[DFT (r2SCAN)] β-silicon nitride, point defect C_i, net spin 1 μB at charge +1 and 2 μB at charge 0, in a metastable form at charge 0 (remark: from an extrapolated curve; such values missed their lab check): relaxation energy (charge 0, from the geometry of charge +1) = 2.93 eV, Huang Rhys factor (charge 0, from the geometry of charge +1) = 61
[HISS] alpha-gallium nitride, In_Ga–v_N pair, net spin 0 μB at charge +1 and 1 μB at charge 0 (remark: such values missed their lab check): relaxation energy (charge +1, from the geometry of charge 0) = 0.76 eV, Huang Rhys factor (charge +1, from the geometry of charge 0) = 25, effective phonon energy (charge +1, along the +1/0 configuration coordinate) = 27 meV, relaxation energy (charge 0, from the geometry of charge +1) = 0.72 eV, Huang Rhys factor (charge 0, from the geometry of charge +1) = 22, effective phonon energy (charge 0, along the +1/0 configuration coordinate) = 28 meV
[HISS] monoclinic hafnium oxide, point defect Hg_Hf, net spin 1 μB at charge +1 and 0 μB at charge 0 (remark: such values missed their lab check): relaxation energy (charge +1, from the geometry of charge 0) = 0.99 eV, Huang Rhys factor (charge +1, from the geometry of charge 0) = 53, effective phonon energy (charge +1, along the +1/0 configuration coordinate) = 14 meV, relaxation energy (charge 0, from the geometry of charge +1) = 1.42 eV, Huang Rhys factor (charge 0, from the geometry of charge +1) = 78, effective phonon energy (charge 0, along the +1/0 configuration coordinate) = 15 meV
[DFT (r2SCAN)] quartz (silica) (P3221, No. 154), point defect P_O, net spin 1 μB at charge +2 and 2 μB at charge +1, in a metastable form at charge +2 (remark: it has rearranged away from the named sites; the spin is unsure; a lower electronic state was found; from an extrapolated curve; such values missed their lab check): relaxation energy (charge +2, from the geometry of charge +1) = 2.18 eV
[DD-r²SCAN] 4H-silicon carbide (P63mc, No. 186), point defect Mo_Si, on the quasi-cubic site of Si, net spin 0 μB at charge +2 and 1 μB at charge +1 (remark: such values missed their lab check): relaxation energy (charge +2, from the geometry of charge +1) = 0.34 eV, Huang Rhys factor (charge +2, from the geometry of charge +1) = 4.0, effective phonon energy (charge +2, along the +2/+1 configuration coordinate) = 76 meV, relaxation energy (charge +1, from the geometry of charge +2) = 0.34 eV, Huang Rhys factor (charge +1, from the geometry of charge +2) = 4.0, effective phonon energy (charge +1, along the +2/+1 configuration coordinate) = 75 meV
[HISS] diamond cubic silicon, C_Si–v_Si pair, net spin 0 μB at charge 0 and 1 μB at charge -1 (remark: the spin is unsure; may be a broken-symmetry spin state; such values missed their lab check): relaxation energy (charge 0, from the geometry of charge -1) = 0.16 eV, Huang Rhys factor (charge 0, from the geometry of charge -1) = 4.3, effective phonon energy (charge 0, along the 0/-1 configuration coordinate) = 36 meV, relaxation energy (charge -1, from the geometry of charge 0) = 0.16 eV, Huang Rhys factor (charge -1, from the geometry of charge 0) = 4.2, effective phonon energy (charge -1, along the 0/-1 configuration coordinate) = 38 meV
[DD-r²SCAN] carbon (Fd-3m, No. 227), point defect Al_C, net spin 2 μB at charge +1 and 1 μB at charge 0 (remark: such values missed their lab check): relaxation energy (charge +1, from the geometry of charge 0) = 0.17 eV, Huang Rhys factor (charge +1, from the geometry of charge 0) = 2.0, effective phonon energy (charge +1, along the +1/0 configuration coordinate) = 88 meV, relaxation energy (charge 0, from the geometry of charge +1) = 0.23 eV, Huang Rhys factor (charge 0, from the geometry of charge +1) = 2.0, effective phonon energy (charge 0, along the +1/0 configuration coordinate) = 113 meV
[DFT (r2SCAN)] IGZO (P2/m, No. 10), v_Ga–v_O pair, with its cations ordered, on the O site with 2 Ga + 2 Zn neighbours at a mean 2.03 Å, net spin 1 μB at charge +2 and 2 μB at charge +1, in a metastable form at charge +1 (remark: one charge is never the lowest (negative U); a lower electronic state was found; one charge would lose its carrier to a band; from an extrapolated curve; such values missed their lab check): relaxation energy (charge +1, from the geometry of charge +2) = 0.88 eV, Huang Rhys factor (charge +1, from the geometry of charge +2) = 42